DFT results

strontium metaborate (SrB2O4) (No. 66); MACE-MPA-0 (machine-learned potential) (remark: without LO-TO splitting); highest phonon wavenumber at q = 0 (without LO–TO splitting) 1110 1/cm